DFT (r2SCAN) gives CaCu2Al (R-3m, no. 166) an elastic constant C11 of 167 GPa, an elastic constant C12 of 51.2 GPa, an elastic constant C13 of 18.0 GPa, an elastic constant C33 of 90.3 GPa, an elastic constant C44 of 16.8 GPa and an elastic constant C14 of -0.2 GPa.

DFT (r2SCAN) gives Ti6GeSi2 (P-62m, no. 189) a Ti 3d contribution to N(EF) in states per eV per Ti atom of 0.76, a Ge 4s contribution to N(EF) in states per eV per Ge atom of 0.012, a Ge 4p contribution to N(EF) in states per eV per Ge atom of 0.026 and a Si 3p contribution to N(EF) in states per eV per Si atom of 0.098.

DFT (r2SCAN) predicts that Mg3Pd12Sn (P4/mmm, no. 123) has a R(450 nm) of 62 %, a R(550 nm) of 59 %, a R(633 nm) of 60 % and a R(650 nm) of 60 %.

DFT (r2SCAN) gives CaLaAl2 (Amm2, no. 38) a real permittivity ε′ at 633 nm of -0.59 and an imaginary permittivity ε″ at 633 nm of 16.

DFT (r2SCAN) gives Pd5Au5Zn2 (C2/m, no. 12) a Bader partial charge averaged over Pd sites of -0.05 e, a Bader partial charge averaged over Au sites of -0.20 e and a Bader partial charge averaged over Zn sites of 0.63 e.

r2SCAN+rVV10 predicts that Cs2SrMgI6 (Fm-3m, no. 225) has a nearest-neighbour Mg–I distance of 2.89 Å, a nearest-neighbour Sr–I distance of 3.18 Å and a nearest-neighbour Cs–I distance of 4.29 Å.

DFT (r2SCAN) gives Co6InAs4 (P-6m2) a formation energy from the elements of -0.01 eV/atom.

DFT (r2SCAN) gives NaPtO3 (R-3, no. 148) a local magnetic moment on Pt of 0.32 μ_B and a local magnetic moment on O of 0.18 μ_B.

r2SCAN+rVV10 gives GdAgSe2 (I4_1md, no. 109) an electron DOS mass mde of 0.61 m_0, an effective DOS Nc (T = 300 K) of 1.2e+19 cm^-3, a gap to the next-higher conduction band in the same spin channel of 0.02 eV, a hole effective mass mp* of 0.45 m_0, a DOS effective mass m*_DOS (holes) of 1.6 m_0 and a Nv at 300 K of 5.2e+19 cm^-3.

r2SCAN+rVV10 predicts that Rb3Ho3HfS8 (R-3m, no. 166) has a nearest-neighbour Hf–S distance of 2.58 Å, a nearest-neighbour Ho–S distance of 2.71 Å and a nearest-neighbour Rb–S distance of 3.29 Å.

r2SCAN+rVV10 shifted to the HSE06 gap gives K3GaSe3 (C2/m, no. 12) a n(0) of 2.00, an optical dielectric constant of 4.00, a refractive index at 589 nm of 2.09, a zero-frequency electronic birefringence Δn(0) of 0.086, an optical birefringence at 589 nm of 0.104 and an Abbe value of 15.

r2SCAN+rVV10 gives CaLaAuTe3 (Cmcm) a centroid of the occupied Te 5s PDOS (E_VBM = 0) of -10.96 eV, an electron occupation of the 5p subshell per tellurium atom of 4.7 and a centroid of the occupied Te 5p PDOS (E_VBM = 0) of -2.41 eV.

DFT (r2SCAN) gives Li4GaRhO6 (C2, no. 5) a saturation magnetisation μ_0M_s of 0.22 T and a degree of spin polarisation at the Fermi energy of -100 %.

DFT (r2SCAN) predicts that ScAuSn (P6_3mc, no. 186) has a formation energy from the elements of -0.76 eV/atom.

r2SCAN+SOC predicts that SrH2Br4 (I-42d, no. 122) has a SOC-induced valence-band spin splitting of 0.00 meV and a CB spin splitting of 0.00 meV.

DFT (r2SCAN) predicts that La3Zn2Ge4 (C2/m, no. 12) has a lightness (L*) of 76, a CIELAB a* (+ red, − green) of 1, a b* value of -2 and a C* of 2.

DFT (r2SCAN) gives Rh7Ga (Fm-3m, no. 225) a lightness (L*) of 91, a CIELAB a* (+ red, − green) of 0.00, a b* value of 6 and a C* of 6.

DFT (r2SCAN) gives Co3Ni4Ir2 (C2/m) a magnetization M of 1.20 μB per atom.

r2SCAN+rVV10 shifted to the HSE06 gap predicts that FrLi2Bi (Pmmn, no. 59) has a n(0) of 2.75, an optical dielectric constant of 7.58, a refractive index at 589 nm of 3.21, a zero-frequency electronic birefringence Δn(0) of 0.027, an optical birefringence at 589 nm of 0.546 and a photon energy hν at the 1 per micron onset of direct absorption of 1.18 eV.

DFT (r2SCAN) predicts that Ac2CoSi3 (Fmmm, no. 69) has a nearest-neighbour Co–Si distance of 2.31 Å, a nearest-neighbour Ac–Co distance of 3.29 Å and a nearest-neighbour Ac–Si distance of 3.31 Å.

r2SCAN+U predicts that V2O3 (C2/c) has a G-modulus of 97.6 GPa, an elastic modulus (E) of 255 GPa, a Poisson coefficient of 0.30, a theoretical density of 4.91 g/cm3, a bulk modulus (K) of 215 GPa and an elastic anisotropy index Aᵁ of 0.18. Experiment gives V2O3 (corundum, R-3c) a density of 4.87 g/cm³ (given as specific gravity). Experiment gives V2O3 (karelianite, R-3c) a bulk modulus of 171 GPa (isothermal, pressure derivative assumed 4, high-pressure XRD). Experiment gives V2O3 (α-Al2O3 type (trigonal), R-3c) a shear modulus of 81.2 GPa (single crystal, 298 K, Hill average, ultrasonic pulse) and a Poisson's ratio of 0.294 (single crystal, 298 K, Hill average, ultrasonic pulse).

DFT (r2SCAN) gives Mn2FeAuN (P4/mmm, no. 123) a density of electronic states at εF of 0.32 per eV per atom.

hybrid DFT (HSE06) gives Li3Ce2ZrSe6 (C2/m, no. 12) a calculated band gap of 0.46 eV.

DFT (r2SCAN) gives Sc4BiSb2 (I-42d, no. 122) a ρλ along the worst axis of 100 ×10⁻¹⁶ Ω m² and a transport spin polarization of 94 %.

DFT (r2SCAN) gives MgPd3Au12 (P4/mmm, no. 123) a shortest Au–Au bond length of 2.87 Å, a nearest-neighbour Pd–Au distance of 2.87 Å and a nearest-neighbour Mg–Au distance of 2.89 Å.

r2SCAN+rVV10 gives NbOCl2 (C2/m, no. 12) a magnitude of CQ(O) of 1.22 MHz and a highest zero-field quadrupole resonance frequency of the O nuclei of 0.364 MHz.

DFT (r2SCAN) predicts that Hf2ZrIr (Cmcm, no. 63) has an electron occupation of the 5d subshell per hafnium atom of 3.0, a Hf 5d-band center vs. EF (occupied states) of -2.13 eV, an electron occupation of the 4d subshell per zirconium atom of 3.0, a Zr 4d-band center vs. EF (occupied states) of -1.57 eV, an electron occupation of the 5d subshell per iridium atom of 7.9 and an Ir 5d-band center vs. EF (occupied states) of -3.51 eV.

r2SCAN+U predicts that Zn2CrV3O8 (R-3, no. 148) has a formation energy from the elements of -2.32 eV/atom.

hybrid DFT (HSE06) predicts that LiGeTaO5 (P21/c) has a calculated band gap of 5.56 eV.

DFT (r2SCAN) gives K2Zn5As4 (Cmcm) a principal component of the electric field gradient at the potassium site of 1.48 ×10²¹ V/m², an EFG asymmetry (K) of 0.46, a magnitude of CQ(K) of 2.16 MHz and a highest zero-field quadrupole resonance frequency of the K nuclei of 1.12 MHz.

DFT (r2SCAN) gives Ba2In2Ga (C2/m) a Bader partial charge averaged over Ba sites of 1.20 e, a Bader partial charge averaged over In sites of -0.82 e and a Bader partial charge averaged over Ga sites of -0.78 e.

DFT (r2SCAN) predicts that Bi6ZnO4(AsO4)4 (P1, no. 1) has an elastic constant C24 of 4.2 GPa, an elastic constant C25 of 0.1 GPa, an elastic constant C26 of -0.6 GPa, an elastic constant C34 of 8.0 GPa, an elastic constant C35 of -6.4 GPa and an elastic constant C36 of 9.1 GPa.